Calculated properties

- orthorhombic CaBa$_{5}$Si$_{2}$O$_{2}$ (Imm2, No. 44): DFT-LDA (remark: doubtful: it includes the strain energy of another functional's geometry) mixing enthalpy with respect to Imma Ca$_{3}$SiO and Imma Ba$_{3}$SiO 35.04 meV atom⁻¹